Relaxed structures from a DFT study of cyclo[CH2CHCHCH2CHCHCHCH] adsorbed on Al/Cu-terminated θ-CuAl2(101)

They can include metastable forms and reference structures, such as a clean host or a free molecule. Learned potentials proposed many of the starting structures, and made any amorphous part.

A slab (Al48C8Cu24H10), relaxed in rev-vdW-DF2 with the first 30 atoms held:
90
Lattice="12.0884 0 0 -3.0221 11.6434 0 0 0 22.5" pbc="T T F"
Al 3.979 2.763 6
Al 10.023 2.763 6
Al 0.957 6.644 6
Al 7.001 6.644 6
Al -2.065 10.525 6
Al 3.979 10.525 6
Cu 0 1.254 6.348
Cu 6.044 1.254 6.348
Cu 3.022 5.135 6.348
Cu 9.066 5.135 6.348
Cu 0 9.016 6.348
Cu 6.044 9.016 6.348
Al 0.957 3.626 6.696
Al 7.001 3.626 6.696
Al 3.979 7.507 6.696
Al 10.023 7.507 6.696
Al 0.957 11.388 6.696
Al 7.001 11.388 6.696
Al 2.065 1.235 7.896
Al 8.11 1.235 7.896
Al -0.957 5.116 7.896
Al 5.088 5.116 7.896
Al 2.065 8.997 7.896
Al 8.11 8.997 7.896
Cu 3.022 3.607 8.244
Cu 9.066 3.607 8.244
Cu 0 7.488 8.244
Cu 6.044 7.488 8.244
Cu 3.022 11.369 8.244
Cu 9.066 11.369 8.244
Al 5.054 2.07 8.59
Al 11.096 2.071 8.595
Al 2.038 5.962 8.578
Al 8.092 5.971 8.569
Al -1.008 9.835 8.594
Al 5.09 9.863 8.59
Al 0.956 3.576 9.719
Al 6.988 3.6 9.669
Al 3.976 7.44 9.735
Al 10.044 7.424 9.704
Al 0.941 11.32 9.744
Al 7 11.38 9.815
Cu 2.975 2.028 10.124
Cu -0.013 5.923 10.132
Cu 6.024 5.917 10.142
Cu 2.977 9.805 10.135
Cu 9.07 2.018 10.218
Cu 9.032 9.825 10.188
Al 6.934 0.537 10.448
Al 10.089 4.297 10.534
Al 3.969 4.386 10.49
Al 7.059 8.187 10.482
Al 0.947 8.25 10.502
Al 0.774 0.579 10.645
Al 5.04 9.682 11.49
Al 8.074 5.788 11.646
Al 2.027 5.896 11.643
Al -1.006 9.771 11.606
Al 5.001 2.032 11.678
Cu 9.14 8.082 11.941
Cu 3.017 0.435 12.009
Cu 0.08 4.33 12.007
Cu 6.003 4.335 12.035
Cu 3.027 8.2 12.021
Cu 8.844 0.399 12.137
Al 11.004 2.051 12.126
Al 7.731 2.702 12.186
Al 7.661 10.239 12.234
Al 1.782 2.638 12.278
Al 4.679 6.431 12.339
Al 1.614 10.266 12.339
Al -1.335 6.335 12.353
H 4.318 10.884 13.954
C 5.308 11.343 14.081
C 8.303 1.107 14.172
H 7.286 1.524 14.244
C 10.795 1.959 14.235
C 7.741 10.278 14.288
H 11.208 2.957 14.458
C 11.826 0.972 14.59
H 8.089 9.279 14.592
C 8.803 11.252 14.599
H 0.721 1.415 14.795
C 9.384 1.925 14.834
H 5.852 9.444 14.815
C 6.302 10.45 14.799
H -2.309 10.793 14.797
H 9.027 2.969 14.872
H 9.455 1.591 15.892
H 6.345 10.792 15.855

A slab (Al48C8Cu24H10), relaxed in rev-vdW-DF2 with the first 30 atoms held:
90
Lattice="12.0884 0 0 -3.0221 11.6434 0 0 0 22.5" pbc="T T F"
Al 3.979 2.763 6
Al 10.023 2.763 6
Al 0.957 6.644 6
Al 7.001 6.644 6
Al -2.065 10.525 6
Al 3.979 10.525 6
Cu 0 1.254 6.348
Cu 6.044 1.254 6.348
Cu 3.022 5.135 6.348
Cu 9.066 5.135 6.348
Cu 0 9.016 6.348
Cu 6.044 9.016 6.348
Al 0.957 3.626 6.696
Al 7.001 3.626 6.696
Al 3.979 7.507 6.696
Al 10.023 7.507 6.696
Al 0.957 11.388 6.696
Al 7.001 11.388 6.696
Al 2.065 1.235 7.896
Al 8.11 1.235 7.896
Al -0.957 5.116 7.896
Al 5.088 5.116 7.896
Al 2.065 8.997 7.896
Al 8.11 8.997 7.896
Cu 3.022 3.607 8.244
Cu 9.066 3.607 8.244
Cu 0 7.488 8.244
Cu 6.044 7.488 8.244
Cu 3.022 11.369 8.244
Cu 9.066 11.369 8.244
Al 5.097 2.087 8.61
Al 11.071 2.055 8.61
Al 2.043 5.966 8.575
Al 8.105 5.967 8.598
Al -0.963 9.851 8.598
Al 5.074 9.862 8.554
Al 0.949 3.567 9.714
Al 3.98 7.443 9.729
Al 10.053 7.443 9.744
Al 7.01 3.575 9.773
Al 0.962 11.344 9.755
Al 6.959 11.347 9.84
Cu 3.028 2.053 10.116
Cu 0.007 5.943 10.14
Cu 6.048 5.93 10.123
Cu 2.971 9.806 10.122
Cu 9.07 9.821 10.147
Cu 9.057 2.067 10.268
Al 0.984 0.574 10.518
Al 6.954 0.551 10.481
Al 4.029 4.399 10.496
Al 10.071 4.417 10.488
Al 7.085 8.247 10.521
Al 0.953 8.269 10.517
Al 5.081 9.676 11.403
Al 2.075 5.915 11.644
Al 5.11 2.083 11.7
Al 11.156 2.07 11.707
Al 8.068 5.933 11.694
Al -0.966 9.815 11.669
Cu 3.084 0.498 12.041
Cu 6.105 4.35 12.043
Cu 0.099 4.362 12.004
Cu 3.056 8.211 12.021
Cu 9.149 8.218 12.008
Cu 8.895 0.339 12.068
Al 2.002 2.846 12.273
Al 4.775 6.483 12.332
Al 1.681 10.314 12.337
Al 8.234 10.823 12.284
Al 8.265 3.175 12.398
Al -1.292 6.445 12.356
H 6.824 0.478 13.726
H 5.08 10.133 13.853
C 7.853 0.572 14.097
C 5.596 11.067 14.112
C 11.35 1.326 14.212
H 0.333 1.575 14.169
C 10.564 2.467 14.2
H 11.182 3.377 14.169
C 9.132 2.802 14.266
C 8.142 11.508 14.268
H 9.035 11.071 14.745
H 9.04 3.782 14.766
C 8.167 1.802 14.907
C 6.88 10.902 14.887
H 7.054 9.823 15.024
H 7.215 2.323 15.102
H 8.569 1.485 15.89
H 6.731 11.331 15.9

A slab (Al48C8Cu24H10), relaxed in rev-vdW-DF2 with the first 30 atoms held:
90
Lattice="12.0884 0 0 -3.0221 11.6434 0 0 0 22.5" pbc="T T F"
Al 3.979 2.763 6
Al 10.023 2.763 6
Al 0.957 6.644 6
Al 7.001 6.644 6
Al -2.065 10.525 6
Al 3.979 10.525 6
Cu 0 1.254 6.348
Cu 6.044 1.254 6.348
Cu 3.022 5.135 6.348
Cu 9.066 5.135 6.348
Cu 0 9.016 6.348
Cu 6.044 9.016 6.348
Al 0.957 3.626 6.696
Al 7.001 3.626 6.696
Al 3.979 7.507 6.696
Al 10.023 7.507 6.696
Al 0.957 11.388 6.696
Al 7.001 11.388 6.696
Al 2.065 1.235 7.896
Al 8.11 1.235 7.896
Al -0.957 5.116 7.896
Al 5.088 5.116 7.896
Al 2.065 8.997 7.896
Al 8.11 8.997 7.896
Cu 3.022 3.607 8.244
Cu 9.066 3.607 8.244
Cu 0 7.488 8.244
Cu 6.044 7.488 8.244
Cu 3.022 11.369 8.244
Cu 9.066 11.369 8.244
Al 5.07 2.075 8.579
Al 11.099 2.076 8.591
Al 2.058 5.969 8.605
Al 8.083 5.956 8.596
Al -0.985 9.837 8.58
Al 5.051 9.839 8.568
Al 0.976 3.544 9.747
Al 7.013 3.56 9.735
Al 10.031 7.449 9.732
Al 3.988 7.487 9.738
Al 0.954 11.331 9.746
Al 7.02 11.289 9.705
Cu 9.04 2.01 10.145
Cu -0.038 5.9 10.131
Cu 5.996 5.96 10.133
Cu 2.975 9.807 10.126
Cu 9.037 9.773 10.142
Cu 3.063 2.036 10.213
Al 0.94 0.466 10.486
Al 4.049 4.305 10.511
Al 9.956 4.372 10.539
Al 7.005 8.214 10.529
Al 0.923 8.259 10.473
Al 6.862 0.481 10.578
Al 11.06 1.959 11.631
Al 1.978 5.859 11.618
Al 5.007 9.687 11.618
Al 8.032 5.871 11.72
Al -1.048 9.707 11.671
Cu 9.093 0.296 11.922
Cu 6.147 4.352 11.92
Cu 2.958 0.353 12.007
Cu -0.011 4.278 12.007
Cu 9.065 8.146 12.037
Cu 2.967 8.175 11.975
Al 4.923 2.036 12.092
Al 7.74 2.379 12.24
Al 1.618 2.483 12.311
Al -1.338 6.407 12.31
Al 4.564 6.356 12.345
Al 1.627 10.259 12.322
Al 7.702 10.211 12.352
C 7.253 4.721 13.687
H 8.28 5.157 13.716
C 7.493 3.242 14.055
C 4.972 2.384 14.205
C 4.91 5.782 14.333
H 4.579 1.396 14.498
C 3.92 3.367 14.473
C 3.901 4.737 14.544
H 8.422 3.139 14.648
C 6.405 5.603 14.619
H 6.847 6.616 14.589
H 2.937 2.91 14.655
C 6.372 2.538 14.825
H 2.907 5.149 14.759
H 4.564 6.699 14.838
H 6.735 1.524 15.062
H 6.53 5.254 15.665
H 6.243 3.044 15.803

A slab (Al48C8Cu24H10), relaxed in rev-vdW-DF2 with the first 30 atoms held:
90
Lattice="12.0884 0 0 -3.0221 11.6434 0 0 0 22.5" pbc="T T F"
Al 3.979 2.763 6
Al 10.023 2.763 6
Al 0.957 6.644 6
Al 7.001 6.644 6
Al -2.065 10.525 6
Al 3.979 10.525 6
Cu 0 1.254 6.348
Cu 6.044 1.254 6.348
Cu 3.022 5.135 6.348
Cu 9.066 5.135 6.348
Cu 0 9.016 6.348
Cu 6.044 9.016 6.348
Al 0.957 3.626 6.696
Al 7.001 3.626 6.696
Al 3.979 7.507 6.696
Al 10.023 7.507 6.696
Al 0.957 11.388 6.696
Al 7.001 11.388 6.696
Al 2.065 1.235 7.896
Al 8.11 1.235 7.896
Al -0.957 5.116 7.896
Al 5.088 5.116 7.896
Al 2.065 8.997 7.896
Al 8.11 8.997 7.896
Cu 3.022 3.607 8.244
Cu 9.066 3.607 8.244
Cu 0 7.488 8.244
Cu 6.044 7.488 8.244
Cu 3.022 11.369 8.244
Cu 9.066 11.369 8.244
Al 5.086 2.095 8.595
Al 11.094 2.074 8.587
Al 8.101 5.944 8.615
Al 2.04 5.966 8.576
Al -0.973 9.838 8.612
Al 5.032 9.831 8.604
Al 0.951 3.579 9.704
Al 6.994 11.323 9.749
Al 0.95 11.368 9.72
Al 7.033 3.56 9.77
Al 3.986 7.438 9.763
Al 10.011 7.444 9.766
Cu 9.046 2.037 10.14
Cu 2.994 2.064 10.108
Cu 6.051 5.911 10.135
Cu 9.043 9.819 10.137
Cu -0.034 5.974 10.199
Cu 2.978 9.813 10.235
Al 6.991 0.496 10.527
Al 0.904 0.557 10.49
Al 4.095 4.309 10.469
Al 10.013 4.42 10.543
Al 7.029 8.233 10.501
Al 0.977 8.317 10.471
Al 2.099 5.772 11.488
Al 5.074 9.746 11.599
Al 5.019 1.973 11.706
Al 11.052 2.024 11.681
Al 8.121 5.911 11.708
Al -1.022 9.843 11.655
Cu 9.089 0.419 12.036
Cu 2.963 0.497 11.958
Cu 0.031 4.306 11.959
Cu 6.12 4.277 12.045
Cu 9.098 8.193 12.009
Cu 3.042 8.091 12.056
Al 1.674 2.577 12.335
Al 4.784 6.359 12.308
Al 7.704 10.272 12.33
Al 1.72 10.537 12.32
Al 7.747 2.506 12.356
Al -0.783 7.087 12.393
H 2.104 6.476 14.235
C 1.519 7.406 14.241
C 2.322 8.532 14.237
C 0.069 7.164 14.305
C 2.04 9.996 14.268
H 3.389 8.292 14.365
H 3 10.499 14.484
H -0.057 6.104 14.594
H -2.274 9.487 14.591
H -0.913 11.422 14.576
C -1.222 9.374 14.872
C -0.45 10.473 14.869
C -0.789 7.999 15.29
C 0.995 10.533 15.275
H -1.694 7.408 15.504
H 1.25 11.584 15.478
H -0.225 8.07 16.24
H 1.131 9.981 16.226

A slab (Al48C8Cu24H10), relaxed in rev-vdW-DF2 with the first 30 atoms held:
90
Lattice="12.0884 0 0 -3.0221 11.6434 0 0 0 22.5" pbc="T T F"
Al 3.979 2.763 6
Al 10.023 2.763 6
Al 0.957 6.644 6
Al 7.001 6.644 6
Al -2.065 10.525 6
Al 3.979 10.525 6
Cu 0 1.254 6.348
Cu 6.044 1.254 6.348
Cu 3.022 5.135 6.348
Cu 9.066 5.135 6.348
Cu 0 9.016 6.348
Cu 6.044 9.016 6.348
Al 0.957 3.626 6.696
Al 7.001 3.626 6.696
Al 3.979 7.507 6.696
Al 10.023 7.507 6.696
Al 0.957 11.388 6.696
Al 7.001 11.388 6.696
Al 2.065 1.235 7.896
Al 8.11 1.235 7.896
Al -0.957 5.116 7.896
Al 5.088 5.116 7.896
Al 2.065 8.997 7.896
Al 8.11 8.997 7.896
Cu 3.022 3.607 8.244
Cu 9.066 3.607 8.244
Cu 0 7.488 8.244
Cu 6.044 7.488 8.244
Cu 3.022 11.369 8.244
Cu 9.066 11.369 8.244
Al 5.083 2.086 8.599
Al 11.108 2.084 8.575
Al 2.05 5.98 8.55
Al 8.104 5.97 8.598
Al -0.947 9.849 8.61
Al 5.026 9.817 8.61
Al 0.956 3.561 9.727
Al 7.031 3.562 9.746
Al 6.993 11.329 9.714
Al 3.939 7.459 9.841
Al 10.027 7.464 9.755
Al 0.966 11.338 9.771
Cu 3.025 2.049 10.121
Cu 9.072 2.062 10.139
Cu -0.055 5.925 10.121
Cu 6.049 5.939 10.146
Cu 9.074 9.817 10.117
Cu 3.013 9.826 10.268
Al 1.006 0.519 10.495
Al 7.044 0.534 10.492
Al 4.066 4.364 10.522
Al 10.017 4.388 10.517
Al 0.915 8.309 10.486
Al 7.032 8.342 10.512
Al 2.056 5.785 11.394
Al 11.14 2.035 11.645
Al 5.045 2.05 11.699
Al 8.1 5.936 11.67
Al -0.93 9.845 11.701
Al 5.11 9.837 11.706
Cu 3.076 0.473 12.041
Cu 9.164 0.482 12.003
Cu 0.031 4.33 12.021
Cu 6.129 4.338 12.01
Cu 9.128 8.263 12.043
Cu 2.868 8.084 12.064
Al 1.754 2.609 12.331
Al -1.342 6.434 12.337
Al 5.248 6.967 12.287
Al 8.052 10.618 12.274
Al 7.774 2.564 12.356
Al 2.196 10.921 12.394
H 0.799 8.15 13.715
H 2.141 6.202 13.847
C 2.622 7.152 14.115
C 1.823 8.276 14.091
C 5.302 9.121 14.213
H 6.366 9.4 14.172
C 4.485 10.242 14.205
H 5.079 11.167 14.172
C 5.152 7.655 14.27
C 3.046 10.54 14.266
H 6.058 7.242 14.745
H 2.929 11.515 14.772
C 3.906 7.027 14.896
C 2.096 9.518 14.897
H 4.107 5.954 15.046
H 1.13 10.017 15.076
H 3.745 7.465 15.902
H 2.492 9.217 15.888
